Relaxed structures from a DFT study of these cases:
- a 2-atom Ni cluster on bare TaC(100)
- a single Ni adatom on bare TaC(100)
- a 3-atom Ni cluster on bare TaC(100)
- a 4-atom Ni cluster on bare TaC(100)
- a 5-atom Ni cluster on bare TaC(100)
- a 6-atom Ni cluster on bare TaC(100)

They can include metastable forms and reference structures, such as a clean host or a free molecule. Learned potentials proposed many of the starting structures, and made any amorphous part.

A slab (C52Ni4Ta52), relaxed in r2SCAN+rVV10 with the first 52 atoms held:
108
Lattice="11.3545 0 0 0 11.3545 0 0 0 25.2" pbc="T T F"
C 0 0 2
Ta 2.184 0.437 2
C 4.367 0.873 2
Ta 6.551 1.31 2
C 8.734 1.747 2
Ta 10.918 2.184 2
C 1.747 2.62 2
Ta 3.93 3.057 2
C 6.114 3.494 2
Ta 8.298 3.93 2
C 10.481 4.367 2
Ta 1.31 4.804 2
C 3.494 5.24 2
Ta 5.677 5.677 2
C 7.861 6.114 2
Ta 10.044 6.551 2
C 0.873 6.987 2
Ta 3.057 7.424 2
C 5.24 7.861 2
Ta 7.424 8.298 2
C 9.608 8.734 2
Ta 0.437 9.171 2
C 2.62 9.608 2
Ta 4.804 10.044 2
C 6.987 10.481 2
Ta 9.171 10.918 2
Ta 0 0 4.227
C 2.184 0.437 4.227
Ta 4.367 0.873 4.227
C 6.551 1.31 4.227
Ta 8.734 1.747 4.227
C 10.918 2.184 4.227
Ta 1.747 2.62 4.227
C 3.93 3.057 4.227
Ta 6.114 3.494 4.227
C 8.298 3.93 4.227
Ta 10.481 4.367 4.227
C 1.31 4.804 4.227
Ta 3.494 5.24 4.227
C 5.677 5.677 4.227
Ta 7.861 6.114 4.227
C 10.044 6.551 4.227
Ta 0.873 6.987 4.227
C 3.057 7.424 4.227
Ta 5.24 7.861 4.227
C 7.424 8.298 4.227
Ta 9.608 8.734 4.227
C 0.437 9.171 4.227
Ta 2.62 9.608 4.227
C 4.804 10.044 4.227
Ta 6.987 10.481 4.227
C 9.171 10.918 4.227
Ta 2.19 0.432 6.39
Ta 10.905 2.185 6.377
Ta 3.948 3.06 6.389
Ta 1.297 4.808 6.391
Ta 3.053 7.426 6.394
Ta 7.428 8.286 6.391
Ta 0.439 9.16 6.395
Ta 4.805 10.051 6.394
Ta 9.165 10.924 6.391
C 4.368 0.876 6.477
Ta 6.561 1.334 6.462
C 8.742 1.743 6.493
C 1.75 2.618 6.47
C 6.105 3.496 6.484
Ta 8.289 3.937 6.492
C 10.487 4.356 6.495
C 3.488 5.244 6.481
Ta 5.693 5.67 6.452
C 7.859 6.124 6.487
Ta 10.034 6.532 6.47
C 0.872 6.985 6.483
C 5.237 7.868 6.481
C 9.61 8.735 6.479
C 2.621 9.607 6.471
C 6.987 10.483 6.482
C 0.003 11.348 6.472
Ta 1.761 2.609 8.533
Ta 2.611 9.606 8.545
Ta 0.021 11.349 8.538
Ta 4.337 0.847 8.555
Ta 8.804 1.701 8.619
Ta 6.023 3.48 8.641
C 8.334 3.904 8.578
Ta 10.55 4.307 8.623
Ta 3.451 5.251 8.556
Ta 7.843 6.205 8.646
Ta 0.889 7.003 8.563
Ta 5.209 7.897 8.557
Ta 9.621 8.779 8.556
Ta 6.984 10.462 8.555
C 2.178 0.433 8.723
C 6.522 1.28 8.692
C 10.931 2.169 8.716
C 3.909 3.058 8.709
C 1.319 4.797 8.731
C 5.641 5.709 8.659
C 10.068 6.588 8.681
C 3.057 7.433 8.732
C 7.418 8.314 8.723
C 0.443 9.172 8.723
C 4.797 10.05 8.73
C 9.179 10.911 8.734
Ni 6.936 1.956 10.377
Ni 8.168 4.055 10.359
Ni 6.165 5.319 10.392
Ni 9.647 5.971 10.37

A slab (C52Ni4Ta52), relaxed in RPBE with the first 52 atoms held:
108
Lattice="11.3545 0 0 0 11.3545 0 0 0 25.2" pbc="T T F"
C 0 0 2
Ta 2.184 0.437 2
C 4.367 0.873 2
Ta 6.551 1.31 2
C 8.734 1.747 2
Ta 10.918 2.184 2
C 1.747 2.62 2
Ta 3.93 3.057 2
C 6.114 3.494 2
Ta 8.298 3.93 2
C 10.481 4.367 2
Ta 1.31 4.804 2
C 3.494 5.24 2
Ta 5.677 5.677 2
C 7.861 6.114 2
Ta 10.044 6.551 2
C 0.873 6.987 2
Ta 3.057 7.424 2
C 5.24 7.861 2
Ta 7.424 8.298 2
C 9.608 8.734 2
Ta 0.437 9.171 2
C 2.62 9.608 2
Ta 4.804 10.044 2
C 6.987 10.481 2
Ta 9.171 10.918 2
Ta 0 0 4.227
C 2.184 0.437 4.227
Ta 4.367 0.873 4.227
C 6.551 1.31 4.227
Ta 8.734 1.747 4.227
C 10.918 2.184 4.227
Ta 1.747 2.62 4.227
C 3.93 3.057 4.227
Ta 6.114 3.494 4.227
C 8.298 3.93 4.227
Ta 10.481 4.367 4.227
C 1.31 4.804 4.227
Ta 3.494 5.24 4.227
C 5.677 5.677 4.227
Ta 7.861 6.114 4.227
C 10.044 6.551 4.227
Ta 0.873 6.987 4.227
C 3.057 7.424 4.227
Ta 5.24 7.861 4.227
C 7.424 8.298 4.227
Ta 9.608 8.734 4.227
C 0.437 9.171 4.227
Ta 2.62 9.608 4.227
C 4.804 10.044 4.227
Ta 6.987 10.481 4.227
C 9.171 10.918 4.227
Ta 6.558 1.307 6.425
Ta 3.927 3.051 6.428
Ta 8.302 3.926 6.428
Ta 1.309 4.795 6.425
Ta 5.678 5.676 6.425
Ta 10.046 6.557 6.425
Ta 3.053 7.426 6.428
Ta 7.428 8.301 6.428
Ta 4.797 10.044 6.425
Ta 2.173 0.434 6.497
C 4.369 0.872 6.51
C 8.728 1.751 6.521
Ta 10.919 2.171 6.497
C 1.752 2.625 6.521
C 6.115 3.493 6.498
C 10.481 4.367 6.51
C 3.495 5.238 6.498
C 7.86 6.114 6.498
C 0.874 6.984 6.51
C 5.24 7.859 6.498
C 9.603 8.726 6.522
Ta 0.436 9.18 6.497
C 2.627 9.601 6.522
C 6.987 10.48 6.51
Ta 9.182 10.918 6.497
C 0.001 11.353 6.484
Ta 4.397 0.879 8.618
Ta 6.101 3.503 8.597
Ta 10.475 4.395 8.618
Ta 3.504 5.252 8.597
Ta 7.851 6.099 8.597
Ta 0.88 6.957 8.619
Ta 5.254 7.849 8.597
Ta 6.958 10.473 8.619
C 2.223 0.44 8.707
Ta 8.673 1.79 8.662
C 10.913 2.221 8.706
Ta 1.792 2.681 8.663
Ta 9.563 8.671 8.663
C 0.442 9.13 8.706
Ta 2.682 9.562 8.663
C 9.132 10.912 8.706
Ta 0 11.353 8.681
C 6.549 1.314 8.805
C 3.943 3.059 8.799
C 8.294 3.942 8.799
C 1.316 4.805 8.805
C 5.678 5.676 8.789
C 10.039 6.547 8.805
C 3.061 7.41 8.798
C 7.412 8.292 8.798
C 4.806 10.037 8.805
Ni 1.74 0.354 10.494
Ni 11 1.74 10.494
Ni 0.355 9.613 10.493
Ni 9.615 10.999 10.494

A slab (C52Ni5Ta52), relaxed in r2SCAN+rVV10 with the first 52 atoms held:
109
Lattice="11.3545 0 0 0 11.3545 0 0 0 25.2" pbc="T T F"
C 0 0 2
Ta 2.184 0.437 2
C 4.367 0.873 2
Ta 6.551 1.31 2
C 8.734 1.747 2
Ta 10.918 2.184 2
C 1.747 2.62 2
Ta 3.93 3.057 2
C 6.114 3.494 2
Ta 8.298 3.93 2
C 10.481 4.367 2
Ta 1.31 4.804 2
C 3.494 5.24 2
Ta 5.677 5.677 2
C 7.861 6.114 2
Ta 10.044 6.551 2
C 0.873 6.987 2
Ta 3.057 7.424 2
C 5.24 7.861 2
Ta 7.424 8.298 2
C 9.608 8.734 2
Ta 0.437 9.171 2
C 2.62 9.608 2
Ta 4.804 10.044 2
C 6.987 10.481 2
Ta 9.171 10.918 2
Ta 0 0 4.227
C 2.184 0.437 4.227
Ta 4.367 0.873 4.227
C 6.551 1.31 4.227
Ta 8.734 1.747 4.227
C 10.918 2.184 4.227
Ta 1.747 2.62 4.227
C 3.93 3.057 4.227
Ta 6.114 3.494 4.227
C 8.298 3.93 4.227
Ta 10.481 4.367 4.227
C 1.31 4.804 4.227
Ta 3.494 5.24 4.227
C 5.677 5.677 4.227
Ta 7.861 6.114 4.227
C 10.044 6.551 4.227
Ta 0.873 6.987 4.227
C 3.057 7.424 4.227
Ta 5.24 7.861 4.227
C 7.424 8.298 4.227
Ta 9.608 8.734 4.227
C 0.437 9.171 4.227
Ta 2.62 9.608 4.227
C 4.804 10.044 4.227
Ta 6.987 10.481 4.227
C 9.171 10.918 4.227
Ta 2.185 0.443 6.39
Ta 6.548 1.315 6.392
Ta 10.916 2.195 6.392
Ta 3.928 3.068 6.4
Ta 8.296 3.938 6.442
C 7.862 6.113 6.429
Ta 3.061 7.415 6.4
Ta 0.432 9.162 6.385
Ta 4.815 10.039 6.395
Ta 9.168 10.908 6.388
C 0 0.001 6.471
C 4.366 0.876 6.474
C 8.732 1.74 6.48
C 1.745 2.62 6.478
C 6.107 3.486 6.498
C 10.479 4.354 6.488
Ta 1.292 4.813 6.467
C 3.491 5.241 6.495
Ta 5.685 5.681 6.46
Ta 10.05 6.542 6.456
C 0.879 6.996 6.496
C 5.239 7.867 6.489
Ta 7.431 8.289 6.458
C 9.613 8.74 6.491
C 2.625 9.61 6.474
C 6.99 10.482 6.479
Ta 0.005 0.007 8.536
Ta 4.363 0.861 8.545
Ta 2.618 9.626 8.543
Ta 8.737 1.705 8.553
Ta 1.769 2.584 8.557
Ta 6.085 3.43 8.607
Ta 10.478 4.275 8.637
Ta 3.489 5.235 8.595
C 5.637 5.672 8.624
Ta 7.864 6.115 8.576
C 10.062 6.582 8.572
Ta 0.903 7.061 8.623
Ta 5.193 7.912 8.598
Ta 9.634 8.796 8.605
Ta 6.981 10.505 8.555
C 2.184 0.431 8.719
C 6.545 1.307 8.734
C 10.914 2.162 8.721
C 3.924 3.047 8.733
C 8.3 3.882 8.683
C 1.337 4.774 8.688
C 3.061 7.439 8.735
C 7.421 8.338 8.713
C 0.447 9.181 8.723
C 4.802 10.055 8.727
C 9.175 10.922 8.737
Ni 8.246 4.577 10.417
Ni 0.702 5.192 10.369
Ni 6.109 5.756 10.358
Ni 9.906 6.379 10.355
Ni 7.712 7.619 10.419

A slab (C52Ni5Ta52, net moment 1.9 μB), relaxed in r2SCAN+rVV10 with the first 52 atoms held:
109
Lattice="11.3545 0 0 0 11.3545 0 0 0 25.2" pbc="T T F"
C 0 0 2
Ta 2.184 0.437 2
C 4.367 0.873 2
Ta 6.551 1.31 2
C 8.734 1.747 2
Ta 10.918 2.184 2
C 1.747 2.62 2
Ta 3.93 3.057 2
C 6.114 3.494 2
Ta 8.298 3.93 2
C 10.481 4.367 2
Ta 1.31 4.804 2
C 3.494 5.24 2
Ta 5.677 5.677 2
C 7.861 6.114 2
Ta 10.044 6.551 2
C 0.873 6.987 2
Ta 3.057 7.424 2
C 5.24 7.861 2
Ta 7.424 8.298 2
C 9.608 8.734 2
Ta 0.437 9.171 2
C 2.62 9.608 2
Ta 4.804 10.044 2
C 6.987 10.481 2
Ta 9.171 10.918 2
Ta 0 0 4.227
C 2.184 0.437 4.227
Ta 4.367 0.873 4.227
C 6.551 1.31 4.227
Ta 8.734 1.747 4.227
C 10.918 2.184 4.227
Ta 1.747 2.62 4.227
C 3.93 3.057 4.227
Ta 6.114 3.494 4.227
C 8.298 3.93 4.227
Ta 10.481 4.367 4.227
C 1.31 4.804 4.227
Ta 3.494 5.24 4.227
C 5.677 5.677 4.227
Ta 7.861 6.114 4.227
C 10.044 6.551 4.227
Ta 0.873 6.987 4.227
C 3.057 7.424 4.227
Ta 5.24 7.861 4.227
C 7.424 8.298 4.227
Ta 9.608 8.734 4.227
C 0.437 9.171 4.227
Ta 2.62 9.608 4.227
C 4.804 10.044 4.227
Ta 6.987 10.481 4.227
C 9.171 10.918 4.227
Ta 2.183 0.437 6.397
Ta 6.55 1.321 6.394
Ta 10.913 2.185 6.398
Ta 3.93 3.062 6.398
Ta 1.3 4.804 6.394
C 7.86 6.115 6.448
Ta 3.066 7.425 6.394
Ta 0.436 9.168 6.398
Ta 4.808 10.044 6.398
Ta 9.171 10.909 6.394
C 4.365 0.876 6.476
C 8.733 1.742 6.492
C 1.744 2.619 6.476
C 6.105 3.49 6.496
Ta 8.295 3.936 6.457
C 10.485 4.36 6.496
C 3.487 5.241 6.492
Ta 5.681 5.679 6.457
Ta 10.04 6.55 6.457
C 0.879 6.988 6.492
C 5.236 7.869 6.496
Ta 7.425 8.295 6.457
C 9.615 8.739 6.496
C 2.623 9.61 6.476
C 6.987 10.488 6.492
C 0.002 11.353 6.476
Ta 0.01 0.011 8.546
Ta 4.356 0.864 8.546
Ta 1.757 2.61 8.546
Ta 2.609 9.619 8.546
Ta 8.742 1.716 8.571
Ta 6.075 3.442 8.616
C 8.302 3.888 8.613
Ta 10.533 4.329 8.616
Ta 3.462 5.232 8.571
C 5.633 5.673 8.613
Ta 7.86 6.115 8.604
C 10.087 6.557 8.613
Ta 0.904 6.997 8.571
Ta 5.188 7.9 8.616
C 7.418 8.342 8.613
Ta 9.646 8.787 8.616
Ta 6.978 10.513 8.572
C 2.183 0.437 8.722
C 6.546 1.311 8.734
C 10.92 2.174 8.73
C 3.919 3.056 8.73
C 1.309 4.8 8.734
C 3.057 7.429 8.734
C 0.447 9.174 8.729
C 4.801 10.056 8.73
C 9.175 10.918 8.734
Ni 8.209 4.377 10.378
Ni 6.122 5.767 10.379
Ni 9.599 6.464 10.378
Ni 7.512 7.854 10.378
Ni 7.861 6.115 11.92

A slab (C52Ni5Ta52, net moment 1.5 μB), relaxed in r2SCAN+rVV10 with the first 52 atoms held:
109
Lattice="11.3545 0 0 0 11.3545 0 0 0 25.2" pbc="T T F"
C 0 0 2
Ta 2.184 0.437 2
C 4.367 0.873 2
Ta 6.551 1.31 2
C 8.734 1.747 2
Ta 10.918 2.184 2
C 1.747 2.62 2
Ta 3.93 3.057 2
C 6.114 3.494 2
Ta 8.298 3.93 2
C 10.481 4.367 2
Ta 1.31 4.804 2
C 3.494 5.24 2
Ta 5.677 5.677 2
C 7.861 6.114 2
Ta 10.044 6.551 2
C 0.873 6.987 2
Ta 3.057 7.424 2
C 5.24 7.861 2
Ta 7.424 8.298 2
C 9.608 8.734 2
Ta 0.437 9.171 2
C 2.62 9.608 2
Ta 4.804 10.044 2
C 6.987 10.481 2
Ta 9.171 10.918 2
Ta 0 0 4.227
C 2.184 0.437 4.227
Ta 4.367 0.873 4.227
C 6.551 1.31 4.227
Ta 8.734 1.747 4.227
C 10.918 2.184 4.227
Ta 1.747 2.62 4.227
C 3.93 3.057 4.227
Ta 6.114 3.494 4.227
C 8.298 3.93 4.227
Ta 10.481 4.367 4.227
C 1.31 4.804 4.227
Ta 3.494 5.24 4.227
C 5.677 5.677 4.227
Ta 7.861 6.114 4.227
C 10.044 6.551 4.227
Ta 0.873 6.987 4.227
C 3.057 7.424 4.227
Ta 5.24 7.861 4.227
C 7.424 8.298 4.227
Ta 9.608 8.734 4.227
C 0.437 9.171 4.227
Ta 2.62 9.608 4.227
C 4.804 10.044 4.227
Ta 6.987 10.481 4.227
C 9.171 10.918 4.227
Ta 6.559 1.305 6.388
Ta 3.932 3.049 6.392
Ta 8.305 3.922 6.396
Ta 1.303 4.798 6.39
Ta 5.676 5.676 6.39
Ta 10.045 6.562 6.39
Ta 3.048 7.426 6.392
Ta 7.432 8.304 6.392
Ta 4.787 10.044 6.392
C 0.004 0.005 6.481
Ta 2.174 0.424 6.467
C 4.369 0.87 6.492
C 8.727 1.751 6.493
Ta 10.911 2.171 6.466
C 1.754 2.625 6.487
C 6.115 3.493 6.473
C 10.479 4.37 6.492
C 3.493 5.237 6.473
C 7.861 6.114 6.473
C 0.87 6.984 6.49
C 5.24 7.859 6.471
C 9.604 8.734 6.496
Ta 0.434 9.188 6.482
C 2.623 9.598 6.493
C 6.984 10.479 6.487
Ta 9.191 10.923 6.481
Ta 6.093 3.507 8.543
Ta 3.504 5.254 8.54
Ta 7.852 6.102 8.54
Ta 5.261 7.842 8.54
C 2.216 0.476 8.623
Ta 4.387 0.879 8.579
Ta 8.648 1.782 8.628
C 10.947 2.23 8.624
Ta 1.794 2.689 8.574
Ta 10.472 4.388 8.579
Ta 0.872 6.947 8.573
Ta 9.568 8.681 8.629
C 0.441 9.127 8.612
Ta 2.686 9.536 8.628
Ta 6.951 10.464 8.568
C 9.127 10.912 8.611
Ta 0.032 0.048 8.692
C 6.544 1.311 8.735
C 3.944 3.06 8.732
C 8.284 3.942 8.712
C 1.315 4.809 8.738
C 5.677 5.675 8.719
C 10.037 6.546 8.735
C 3.061 7.408 8.73
C 7.412 8.292 8.728
C 4.81 10.03 8.721
Ni 10.574 1.86 10.373
Ni 0.314 9.53 10.378
Ni 9.551 10.942 10.378
Ni 2.017 11.349 10.372
Ni 0.105 0.157 11.634

A slab (C52Ni5Ta52), relaxed in RPBE with the first 52 atoms held:
109
Lattice="11.3545 0 0 0 11.3545 0 0 0 25.2" pbc="T T F"
C 0 0 2
Ta 2.184 0.437 2
C 4.367 0.873 2
Ta 6.551 1.31 2
C 8.734 1.747 2
Ta 10.918 2.184 2
C 1.747 2.62 2
Ta 3.93 3.057 2
C 6.114 3.494 2
Ta 8.298 3.93 2
C 10.481 4.367 2
Ta 1.31 4.804 2
C 3.494 5.24 2
Ta 5.677 5.677 2
C 7.861 6.114 2
Ta 10.044 6.551 2
C 0.873 6.987 2
Ta 3.057 7.424 2
C 5.24 7.861 2
Ta 7.424 8.298 2
C 9.608 8.734 2
Ta 0.437 9.171 2
C 2.62 9.608 2
Ta 4.804 10.044 2
C 6.987 10.481 2
Ta 9.171 10.918 2
Ta 0 0 4.227
C 2.184 0.437 4.227
Ta 4.367 0.873 4.227
C 6.551 1.31 4.227
Ta 8.734 1.747 4.227
C 10.918 2.184 4.227
Ta 1.747 2.62 4.227
C 3.93 3.057 4.227
Ta 6.114 3.494 4.227
C 8.298 3.93 4.227
Ta 10.481 4.367 4.227
C 1.31 4.804 4.227
Ta 3.494 5.24 4.227
C 5.677 5.677 4.227
Ta 7.861 6.114 4.227
C 10.044 6.551 4.227
Ta 0.873 6.987 4.227
C 3.057 7.424 4.227
Ta 5.24 7.861 4.227
C 7.424 8.298 4.227
Ta 9.608 8.734 4.227
C 0.437 9.171 4.227
Ta 2.62 9.608 4.227
C 4.804 10.044 4.227
Ta 6.987 10.481 4.227
C 9.171 10.918 4.227
Ta 2.185 0.442 6.422
Ta 6.548 1.315 6.426
Ta 10.916 2.195 6.425
Ta 3.928 3.067 6.433
Ta 3.06 7.416 6.433
Ta 0.433 9.161 6.418
Ta 4.814 10.04 6.427
Ta 9.168 10.909 6.42
C 0 0.001 6.496
C 4.366 0.875 6.499
C 8.732 1.742 6.507
C 1.745 2.621 6.504
C 6.109 3.487 6.525
Ta 8.297 3.939 6.473
C 10.479 4.356 6.521
Ta 1.294 4.812 6.497
C 3.491 5.241 6.522
Ta 5.684 5.68 6.489
C 7.861 6.114 6.471
Ta 10.048 6.543 6.486
C 0.878 6.994 6.526
C 5.239 7.866 6.517
Ta 7.431 8.289 6.488
C 9.611 8.739 6.52
C 2.624 9.61 6.499
C 6.99 10.482 6.504
Ta 0.006 0.006 8.589
Ta 4.363 0.862 8.598
Ta 8.737 1.708 8.607
Ta 1.767 2.583 8.611
C 10.059 6.577 8.636
Ta 5.194 7.913 8.65
Ta 2.617 9.625 8.597
Ta 6.982 10.505 8.609
Ta 6.085 3.43 8.66
Ta 10.483 4.284 8.699
Ta 3.489 5.235 8.652
C 5.641 5.673 8.682
Ta 7.862 6.116 8.654
Ta 0.902 7.054 8.683
Ta 9.633 8.795 8.659
C 2.184 0.43 8.79
C 6.545 1.306 8.803
C 10.915 2.162 8.789
C 3.923 3.047 8.804
C 8.298 3.886 8.755
C 1.334 4.776 8.752
C 3.061 7.438 8.805
C 7.421 8.336 8.785
C 0.448 9.181 8.795
C 4.801 10.056 8.796
C 9.175 10.923 8.806
Ni 8.254 4.551 10.54
Ni 0.76 5.16 10.494
Ni 6.052 5.738 10.468
Ni 9.944 6.406 10.463
Ni 7.69 7.641 10.546

A slab (C52Ni5Ta52, net moment 0.6 μB), relaxed in RPBE with the first 52 atoms held:
109
Lattice="11.3545 0 0 0 11.3545 0 0 0 25.2" pbc="T T F"
C 0 0 2
Ta 2.184 0.437 2
C 4.367 0.873 2
Ta 6.551 1.31 2
C 8.734 1.747 2
Ta 10.918 2.184 2
C 1.747 2.62 2
Ta 3.93 3.057 2
C 6.114 3.494 2
Ta 8.298 3.93 2
C 10.481 4.367 2
Ta 1.31 4.804 2
C 3.494 5.24 2
Ta 5.677 5.677 2
C 7.861 6.114 2
Ta 10.044 6.551 2
C 0.873 6.987 2
Ta 3.057 7.424 2
C 5.24 7.861 2
Ta 7.424 8.298 2
C 9.608 8.734 2
Ta 0.437 9.171 2
C 2.62 9.608 2
Ta 4.804 10.044 2
C 6.987 10.481 2
Ta 9.171 10.918 2
Ta 0 0 4.227
C 2.184 0.437 4.227
Ta 4.367 0.873 4.227
C 6.551 1.31 4.227
Ta 8.734 1.747 4.227
C 10.918 2.184 4.227
Ta 1.747 2.62 4.227
C 3.93 3.057 4.227
Ta 6.114 3.494 4.227
C 8.298 3.93 4.227
Ta 10.481 4.367 4.227
C 1.31 4.804 4.227
Ta 3.494 5.24 4.227
C 5.677 5.677 4.227
Ta 7.861 6.114 4.227
C 10.044 6.551 4.227
Ta 0.873 6.987 4.227
C 3.057 7.424 4.227
Ta 5.24 7.861 4.227
C 7.424 8.298 4.227
Ta 9.608 8.734 4.227
C 0.437 9.171 4.227
Ta 2.62 9.608 4.227
C 4.804 10.044 4.227
Ta 6.987 10.481 4.227
C 9.171 10.918 4.227
Ta 2.183 0.437 6.43
Ta 6.551 1.318 6.427
Ta 10.916 2.183 6.432
Ta 3.929 3.059 6.433
Ta 1.303 4.804 6.427
Ta 3.064 7.424 6.427
Ta 0.438 9.169 6.432
Ta 4.806 10.045 6.433
Ta 9.171 10.911 6.427
C 0.001 -0.001 6.5
C 4.365 0.875 6.5
C 8.734 1.743 6.517
C 1.745 2.619 6.5
C 6.107 3.49 6.522
Ta 8.296 3.934 6.483
C 10.485 4.361 6.522
C 3.489 5.24 6.517
Ta 5.68 5.678 6.482
C 7.86 6.114 6.481
Ta 10.041 6.55 6.482
C 0.878 6.988 6.517
C 5.236 7.867 6.522
Ta 7.425 8.296 6.482
C 9.614 8.739 6.522
C 2.622 9.609 6.5
C 6.987 10.486 6.517
Ta 0.011 0.01 8.6
Ta 4.356 0.863 8.601
Ta 8.742 1.717 8.627
Ta 1.757 2.609 8.601
Ta 3.463 5.233 8.627
Ta 0.903 6.995 8.627
Ta 2.61 9.619 8.601
Ta 6.979 10.511 8.627
Ta 6.073 3.439 8.662
C 8.301 3.894 8.678
Ta 10.535 4.327 8.663
C 5.64 5.674 8.678
Ta 7.861 6.114 8.661
C 10.081 6.555 8.678
Ta 5.186 7.902 8.662
C 7.42 8.334 8.678
Ta 9.648 8.789 8.662
C 2.183 0.437 8.796
C 6.546 1.31 8.806
C 10.92 2.172 8.803
C 3.919 3.055 8.803
C 1.311 4.8 8.806
C 3.056 7.428 8.806
C 0.448 9.173 8.803
C 4.801 10.056 8.803
C 9.175 10.919 8.806
Ni 8.219 4.344 10.488
Ni 6.09 5.756 10.488
Ni 9.631 6.472 10.488
Ni 7.503 7.885 10.488
Ni 7.861 6.114 12.085

A slab (C52Ni6Ta52), relaxed in r2SCAN+rVV10 with the first 52 atoms held:
110
Lattice="11.3545 0 0 0 11.3545 0 0 0 25.2" pbc="T T F"
C 0 0 2
Ta 2.184 0.437 2
C 4.367 0.873 2
Ta 6.551 1.31 2
C 8.734 1.747 2
Ta 10.918 2.184 2
C 1.747 2.62 2
Ta 3.93 3.057 2
C 6.114 3.494 2
Ta 8.298 3.93 2
C 10.481 4.367 2
Ta 1.31 4.804 2
C 3.494 5.24 2
Ta 5.677 5.677 2
C 7.861 6.114 2
Ta 10.044 6.551 2
C 0.873 6.987 2
Ta 3.057 7.424 2
C 5.24 7.861 2
Ta 7.424 8.298 2
C 9.608 8.734 2
Ta 0.437 9.171 2
C 2.62 9.608 2
Ta 4.804 10.044 2
C 6.987 10.481 2
Ta 9.171 10.918 2
Ta 0 0 4.227
C 2.184 0.437 4.227
Ta 4.367 0.873 4.227
C 6.551 1.31 4.227
Ta 8.734 1.747 4.227
C 10.918 2.184 4.227
Ta 1.747 2.62 4.227
C 3.93 3.057 4.227
Ta 6.114 3.494 4.227
C 8.298 3.93 4.227
Ta 10.481 4.367 4.227
C 1.31 4.804 4.227
Ta 3.494 5.24 4.227
C 5.677 5.677 4.227
Ta 7.861 6.114 4.227
C 10.044 6.551 4.227
Ta 0.873 6.987 4.227
C 3.057 7.424 4.227
Ta 5.24 7.861 4.227
C 7.424 8.298 4.227
Ta 9.608 8.734 4.227
C 0.437 9.171 4.227
Ta 2.62 9.608 4.227
C 4.804 10.044 4.227
Ta 6.987 10.481 4.227
C 9.171 10.918 4.227
Ta 6.543 1.314 6.387
C 1.746 2.62 6.434
Ta 3.932 3.055 6.424
Ta 8.297 3.93 6.389
Ta 1.309 4.806 6.424
C 3.495 5.241 6.434
Ta 10.052 6.547 6.387
Ta 7.414 8.287 6.392
Ta 0.446 9.183 6.395
Ta 4.794 10.032 6.395
Ta 9.181 10.928 6.392
C 11.352 0.002 6.495
Ta 2.182 0.449 6.463
C 4.373 0.863 6.494
C 8.734 1.749 6.481
Ta 10.93 2.19 6.462
C 6.122 3.488 6.496
C 10.473 4.373 6.496
Ta 5.665 5.67 6.462
C 7.861 6.112 6.482
C 0.867 6.998 6.495
Ta 3.058 7.411 6.463
C 5.243 7.859 6.495
C 9.607 8.739 6.476
C 2.62 9.607 6.491
C 6.988 10.476 6.476
Ta 9.593 8.734 8.544
Ta 7.002 10.481 8.543
Ta 4.422 0.837 8.605
Ta 8.714 1.742 8.558
Ta 1.756 2.635 8.583
C 3.956 3.036 8.585
Ta 6.16 3.462 8.607
Ta 10.434 4.398 8.606
C 1.284 4.825 8.585
Ta 3.485 5.226 8.583
Ta 7.88 6.119 8.558
Ta 0.818 7.024 8.606
Ta 5.277 7.904 8.598
Ta 2.621 9.607 8.583
Ta 11.317 11.311 8.599
C 2.189 0.404 8.68
C 6.554 1.299 8.738
C 10.875 2.18 8.687
C 8.297 3.93 8.735
C 5.719 5.681 8.687
C 10.041 6.562 8.738
C 3.052 7.457 8.68
C 7.432 8.3 8.724
C 0.427 9.178 8.739
C 4.814 10.037 8.739
C 9.163 10.915 8.724
Ni 2.228 1.085 10.387
Ni 0.169 2.477 10.39
Ni 3.662 3.223 10.377
Ni 1.577 4.636 10.377
Ni 5.073 5.377 10.39
Ni 3.007 6.774 10.387
